First-principles data

## antipolar orthorhombic (Pbca) Hf0.5Zr0.5O2, clamped to the polar phase's (001) plane at +2% biaxial strain, in its own lowest orientation, one quasi-random Hf16Zr16O64 cell
DFT (PBEsol) results
remark: not checked against measurements
ΔE relative to the polar Pca2_1 film: -20.3 meV per formula unit

## rearranged form of bare C54-TiSi2(001), after adsorbing 11.5 Cl per nm², reaction HCl(g) → Cl(surface) + 1/2 H2(g), 1.57 nm² surface cell
RPBE//r2SCAN+rVV10 results
remark: not checked against measurements; a rebuilt layer, which a real surface needn't reach
mean energy change of the reaction on going from zero to this coverage: -0.81 eV

## amorphous In-Ga-Zn oxide (In:Ga:Zn = 5:1:3), metal atom (of those within 4 Å) whose 1s level changes most at an O vacancy (charge +2)
HSE06 ΔSCF on r2SCAN geometries results
remark: not checked against measurements; a learned potential made the glass; without the cell's charged background, about 0.2 eV higher per unit of positive charge; most sites include a lasting rearrangement of the glass
Zn 2p BE shift vs. the defect-free film's Zn mean (average of 6 Zn sites): 0.73 eV
Zn 2p XPS binding-energy shift from the element's average in the defect-free film (lowest of 6 sites occupied by Zn): -0.10 eV
maximum ΔE_B(Zn 2p) over 6 Zn-occupied sites, referenced to the mean for Zn in the defect-free film: 1.30 eV

## Rh–Au pair (neutral atoms, isolated), lowest electronic state found, classical scattering, repulsive part of the potential, Rh projectile on a stationary Au target, lab-frame energy
scalar-relativistic r2SCAN results
remark: not checked against measurements
cross-section for nuclear stopping at an energy of 152 eV: 364 eV Å²
cross-section for nuclear stopping at an energy of 457 eV: 719 eV Å²
cross-section for nuclear stopping at an energy of 1522 eV: 1410 eV Å²
cross-section for nuclear stopping at an energy of 4567 eV: 2400 eV Å²

## Rb2SbBr6 (rubidium hexabromoantimonate(IV)) (Fm-3m, cubic)
r2SCAN meta-GGA results
remark: without dispersion, so weakly bound layers or chains may lie too far apart
cell length a: 10.779 angstrom
measured: a = 10.67 Å (K2PtCl6 type)

## reaction CHCHCHCHC(CH)O* + O* → CHCHCHCHC(C)O* + OH* on the Ir(211) surface
harmonic transition-state theory on optB88-vdW//rev-vdW-DF2 results
remark: the same calculation in rev-vdW-DF2 missed its lab check on barriers
log10 of the site-normalized forward rate constant in s⁻¹ at unit coverages, 200 °C: -2.7
log10 of the site-normalized forward rate constant in s⁻¹ at unit coverages, 300 °C: 0.1
log10 of the site-normalized forward rate constant in s⁻¹ at unit coverages, 400 °C: 2.1
log10 k_b (s⁻¹ per site, unit coverages) at 300 °C: 0.8

## (201) interface between twin-related β-Ga2O3 domains
r2SCAN meta-GGA results
remark: from thin grains and few k-points, so it can be tenths of an eV off; may depend on the cell's size
highest occupied level vs. bulk VBM: 0.28 eV
lowest unoccupied level relative to the bulk conduction band minimum: -0.01 eV

## the gas-phase dissociation ReO2Cl2⁻ → ReO2Cl + Cl⁻
ωB97M-V//ωB97X-D3(BJ) results
remark: not checked against measurements
dissociation energy at 0 K: 2.59 eV

## MoO2Cl2(a) → MoOCl2(a) + O(a) on the Mo(321) facet
rev-vdW-DF2 results
remark: it probably has a faster way to split
r(Mo···O) of the scissile bond in the transition structure: 2.46 angstrom
ν_imag of the transition state (magnitude, slab frozen): 127 cm^-1
q_ads(TS), net Bader charge: -2.50 e
zero-point energy correction to the forward activation energy: -0.02 eV

## gas-phase reaction [Al(NHtBu)3]2 → 2 Al(NHtBu)3
a collision-limit estimate on PBE0-D3(BJ) results
remark: not checked against measurements
upper bound on log10(k∞/s⁻¹) at 200 °C: -4.4
upper bound on log10(k∞/s⁻¹) at 300 °C: 0.1
upper bound on log10(k∞/s⁻¹) at 400 °C: 3.3

## formation of SiH3N(CH2)(CH3) and H2O from SiH3N(CH3)2 and OH via gas-phase abstraction
ωB97M-V//ωB97X-D3(BJ) results
enthalpy change of the reaction at 298 K: -108.3 kJ/mol
ΔG of reaction at 100 °C and 1 bar: -114.7 kJ/mol
ΔG of reaction at 200 °C and 1 bar: -116.6 kJ/mol
ΔG of reaction at 300 °C and 1 bar: -118.6 kJ/mol
ΔG of reaction at 400 °C and 1 bar: -120.6 kJ/mol

## the aqueous conversion of [Co(C2H7NO)2(H2O)2]²⁺ (octahedral, quartet, ligand bound by 2 alcohol OH and 2 amine N, protonated at coordinated alcohol O ×2) to [Co(C2H7NO)2(H2O)3]²⁺ (octahedral, quartet, ligand bound by 1 alcohol OH and 2 amine N, protonated at alcohol O and coordinated alcohol O), balanced by liquid water; ligand, in any protonation state: ethanolamine
ωB97M-V/SMD//B3LYP-D4 with 12 explicit outer waters and a learned potential's vibrations results
remark: not checked against measurements; unsure by about 10 kJ/mol
standard-state Gibbs free energy change (25 °C): 16.0 kJ/mol

## bixbyite indium(III) oxide, point defect N_i, charge 0, spin 1/2, about C1 symmetry, nucleus: In with 5 O at 2.11 to 2.21 Å and 1 N at 2.40 Å, 2.4 Å from the atom with the most spin
DD-PBE0 on HSE06 geometries results
Voronoi atomic spin population ρ: 0.028 electrons

## Pt (platinum) (Fm-3m, cubic), vacancy-trapped fluorine
RPBE on rescaled r2SCAN geometries results
remark: not checked against measurements; run without spin, though r2SCAN would give the crystal moments
log₁₀(N_vac/N_host) for a trapped F fraction of 0.5 at T = 100 °C: -34.6
log₁₀(N_vac/N_host) for a trapped F fraction of 0.5 at T = 400 °C: -19.5
log₁₀(N_vac/N_host) for a trapped F fraction of 0.5 at T = 800 °C: -12.6

## hydrogenated amorphous SiC with 42 atomic percent hydrogen (simulated as Si40C44H60), reaction Si-H + H2 → Si-H + H2 of one molecule with one Si-H bond, r(Si–H) = 1.47 Å, one bond selected for low E_TS, attacked Si CN = 1 (H) + 3 (C), leaving H CN = 1 (Si)
r2SCAN+rVV10 results
remark: this method missed its lab check on reaction energies; the glass is a bond-switching model; an exchange, so it measures only a rearrangement of the glass
net reaction energy (zero at infinitely separated molecule and glass, byproduct evolved as free gas, exothermic negative): 0.00 eV

## In–P bond cleavage in In(OH)2(H2O)-PH2 (a cluster model of InP) by H2SO4 in aqueous solution, 3 more waters included explicitly, 1 mol dm⁻³ etchant with its components already associated, metal first takes up the new ligand
r2SCAN-D4/SMD//B3LYP-D4 results
remark: this method missed its lab check; the metal has fewer neighbors than in many solids, so may react far more easily than its film; the metal may hold too few waters; ωB97M-V's barriers on metals are below measured ones
ΔG‡(25 °C, largest rise from reactants or any earlier minimum): 68.6 kJ/mol
log10(k_Eyring/s⁻¹) per bond at 25 °C with 1 mol/L pre-associated etchant: 0.8

## AlH2(N(CH3)2)* → AlH(N(CH3)2)* + H* on Al/Ir-terminated IrAl(110)
rev-vdW-DF2 results
remark: this method puts whole depositions too far uphill; a bond is so stretched that an adsorbate may be little more than its pieces
reaction energy with each species adsorbed separately: -0.21 eV

## gaseous Co(allyl)(CO)3, name: (allyl)tricarbonylcobalt
ωB97X-D3(BJ) results
shortest Co–C bond length (central atom to ligand): 1.784 angstrom
longest centre–ligand distance r_max(Co–C): 2.065 angstrom
minimum C-Co-C angle: 97 deg
maximum C-Co-C angle: 107 deg
smallest C-Co-allyl angle: 109 degrees
largest C-Co-allyl angle: 118 degrees

## H interstitial in 2:1:2 (In:Ga:Zn) amorphous In-Ga-Zn oxide, averaged over the O sites of 3 In + 1 Ga type
r2SCAN meta-GGA results
remark: a learned potential made the glass; not checked against measurements
energy relative to the average O site, charge +1: 0.06 eV

## cubic Y2O3 (Ia-3), interstitial As
DD-RSH-CAM results
remark: a lower state may be missing; this method missed its lab check
highest thermodynamically stable charge state: 5 e
lowest stable charge state: -3 e

## OH adsorbate on F-modified α-cristobalite SiO2(101) (F: 4.9 nm⁻²), intact molecule, surface coverage 0.61 nm^-2
rev-vdW-DF2//r2SCAN+rVV10 results
remark: not checked against measurements
adsorbate binding energy E_b (more negative = stronger binding): -0.25 eV

## low-density a-InGaZnO4 model with ρ = 5.24 g·cm⁻³, O atom (bonded to 1 Ga and 3 Zn; 2.77 Å from the defect) at an O vacancy holding one H (charge +1; as H on metal; the missing O was bonded to 1 In, 1 Ga and 1 Zn; nearest metals Ga at 1.5 Å, Zn at 2.4 Å, In at 3.3 Å, Zn at 3.4 Å and Zn at 3.4 Å)
r2SCAN meta-GGA results
remark: such values missed their lab check; a learned potential made the glass
¹⁷O quadrupolar coupling constant C_Q: -1.47 MHz
EFG tensor asymmetry: 0.54

## SiC (silicon carbide) (F-43m, cubic), Ge_Si at the ISF on the (111) plane, q = 0
r2SCAN (VASP) results
remark: not checked against measurements
ΔE_seg (site adjacent to the fault plane, nearest position, negative = segregation favored): -0.007 eV
E_seg at the most stable site near the fault, negative for binding: -0.017 eV

## the gas-phase dissociation TeO(OH)⁺ → Te(OH) + O⁺
ωB97M-V//ωB97X-D3(BJ) results
remark: not checked against measurements
dissociation energy at 0 K: 8.70 eV